Computed values

When the 13 O atoms (those within 4 Å of the defect) at an O vacancy (charge +2; the missing O was bonded to 2 Ga and 2 Zn; nearest metals Ga at 2.1 Å, Zn at 2.2 Å, Zn at 2.3 Å, Ga at 2.3 Å and In at 3.4 Å) in amorphous InGaZnO4 (cooled at 3 K/ps) is calculated with r²SCAN (remark: not checked against measurements; a learned potential made the glass; without the cell's charged background, about 0.2 eV higher per unit of positive charge), the average initial-state O 1s core-level binding energy shift relative to the same atoms in the defect-free structure is 0.42 eV.